{"formula": "tetragonal Li2MnCl4", "sg": "I-42m", "xc": "SOGGA", "max. atomic spin moment m_s [μB]": 4.331, "magnetocrystalline anisotropy per atom (positive favours an easy axis over an easy plane) [meV/atom]": -0.002, "magnetocrystalline anisotropy energy density (positive for an easy axis) [MJ/m³]": -0.017, "μ_orb of the most magnetic element [μB]": 0.003}
{"formula": "triclinic Ba2GdMoO6", "sg": "P-1", "xc": "PBE+U", "max. atomic spin moment m_s [μB]": 6.830}
{"formula": "Mg2CoCuO6", "sg": "R3", "xc": "HSE06 hybrid DFT", "max. atomic spin moment m_s [μB]": 1.067}
{"formula": "monoclinic MnPdO4", "sg": "P2_1/c", "xc": "AM05", "max. atomic spin moment m_s [μB]": 2.394}
{"formula": "MgVF6", "sg": "P4/mmm", "case": "P4/mmm order with 33% unlike pairs", "xc": "MVS", "max. atomic spin moment m_s [μB]": 1.117}
{"formula": "tetragonal NiBeZn2S4", "sg": "I-42m", "xc": "HSE06 hybrid DFT", "max. atomic spin moment m_s [μB]": 1.409}
{"formula": "SrV2MoO8", "sg": "C2/m", "case": "-0.75% biaxial strain in the (010) plane", "xc": "HSE06 hybrid DFT", "max. atomic spin moment m_s [μB]": 1.517}
{"formula": "trigonal Rb2AgCrI6", "sg": "P-3m1", "case": "alternating spin-up and spin-down (0001) planes", "xc": "r2SCAN meta-GGA", "max. atomic spin moment m_s [μB]": 3.221, "energy referenced to the state obtained from a ferromagnetic (FM) initial guess [meV per Cr atom]": 2.08}